Within r²SCAN+rVV10, orthorhombic CsNb10P5S10 (Amm2, orthorhombic) is found to have an E_f of -1.24 eV atom⁻¹. Within r²SCAN, Li4BaZn (Cmmm) is found to have an E_f of -0.03 eV atom⁻¹. GaOF (Pnma) was studied in optB86b-vdW, where its E_f equals -2.28 eV atom⁻¹. tetragonal GeO2 (I4/m, tetragonal) was studied in r²SCAN, where its E_f equals -1.75 eV atom⁻¹. In experiments on GeO2 (phase not stated), the formation enthalpy is -580 kJ/mol (298 K).